Calculations on tetragonal ZnRuW (P4/nmm) with r2SCAN yield a DOS at the Fermi level of 0.27 per eV per atom.